Calculated properties

When tetragonal RuCuAl4 [P4/mmm, tetragonal] ((110) in-plane biaxial strain of -0.75%) is calculated with PET-OMAD-S (machine-learned potential), the volume is 16.2 A^3/atom.